Formula, Space group, Theory, Result
K2OsO2(OH)4, I4/m, r²SCAN+rVV10, heat of formation -1.4 eV per atom
potassium peroxide (K2O2), P63/mmc, GGA-PBE, magnetic moment 0.0 Bohr magnetons per atom